N solute atom at the [001] symmetric tilt Σ5 (210) grain boundary in face-centred cubic Cu (1 solute atom per 0.86 nm²) was studied in RPBE (remark: only its sign in r2SCAN was checked against measurements), where its Rice-Wang change in work of separation per solute atom, solute at its most stable site on either fracture surface (negative if embrittling) equals -0.44 eV. the aqueous cleavage of the Zn-O bond of Zn(OH)(H2O)2-OZn(OH)(H2O)2 (a cluster model of an oxide of In, Ga, Zn or Sn, such as IGZO or ITO) by two HF (3 further explicit waters, etchant at 1 mol/L, its parts already together, a path on which the metal first binds the new group) was studied in ωB97M-V/C-PCM//B3LYP-D4 (remark: this method missed its lab check; includes the metal's uptake of water; the metal may hold too few waters; forms with a further bridge, which can be much lower, were left out), where its reactant-complex free energy at 25 °C, referenced to the free reactants equals -64.1 kJ/mol, its Gibbs free energy change at 25 °C from the separated reactants to transition state 1 (Zn-F bond-forming step) equals -53.2 kJ/mol, its Gibbs energy change at 25 °C from the separated reactants to the first intermediate (bond uncleaved, metal bearing a new group other than water) equals -67.9 kJ/mol, its free energy of the hydrogen-transfer transition state TS2 with respect to the isolated reactants at 25 °C equals -36.6 kJ/mol, its ΔG(separated reactants → Int2) at 25 °C, with the bond still intact and a new ligand other than water on the metal equals -36.5 kJ/mol and its ΔG(TS3, Zn–O cleavage) vs. separated reactants at 25 °C equals -38.4 kJ/mol. gaseous AlCl(OMe) (name: chloro(methoxo)aluminium) was studied in ωB97M-V//ωB97X-D3(BJ), where its energy of the relaxed cation relative to the cation at the neutral geometry equals -1.30 eV and its negative-ion energy change on relaxing from the neutral's geometry equals -0.48 eV. Within HSE06 on r²SCAN+rVV10 geometries, an unsupported (-101) nanosheet comprising 8 cationic layers of m-HfO2 (P21/c) (before adsorption) (remark: not checked against measurements; the k-mesh can miss a band edge) is found to have an E_vac − E_CBM(bulk) averaged over both faces of 2.08 eV. wurtzite Al0.75Sc0.25N alloyed with La at 8.33% of the cation sites ((0001) film, biaxial strain ε = 0%, one quasi-random cation arrangement in an Al32Sc12La4N48 cell) was studied in r²SCAN+rVV10, where its average Z*_Born(N) for directions perpendicular to c equals -2.84 e and its mean Z*_∥(N), parallel to c equals -2.98 e. an isolated pair of neutral B and Y atoms (lowest electronic state found) was studied in scalar-relativistic r²SCAN, where its highest occupied orbital eigenvalue ε_H at 1.5 Å equals -3.81 eV, its highest occupied orbital eigenvalue ε_H at 1.6 Å equals -3.44 eV, its highest occupied orbital eigenvalue ε_H at 1.8 Å equals -3.50 eV and its highest occupied orbital eigenvalue ε_H at 2 Å equals -3.89 eV. N on O's site in amorphous Ga-Zn oxide (Ga:Zn = 1:1) (at an O site originally bonded to Ga at 1.80 Å, Ga at 1.83 Å, Zn at 1.95 Å) was studied in DD-PBE0 (remark: a learned potential made the glass; not checked against measurements, and a related check on crystals missed; one site in one model), where its reaction energy for filling the oxygen vacancy with ½N2 (charge state 0 → -1, Fermi level at the CBM, negative if favorable) equals -0.28 eV and its reaction energy for filling the oxygen vacancy with ½N2 (charge state +2 → -1, Fermi level at the CBM, negative if favorable) equals -2.69 eV. the gas-phase reaction Te(SiMe3)2 → Te(SiMe3) + SiMe3 was studied in a collision-limit estimate on ωB97M(2)//PBE0-D3(BJ) (remark: not checked against measurements; spin-orbit coupling is treated only roughly), where its upper bound on log10(k∞/s⁻¹) at 200 °C equals -13.1, its upper bound on log10(k∞/s⁻¹) at 300 °C equals -7.4 and its upper bound on log10(k∞/s⁻¹) at 400 °C equals -3.4.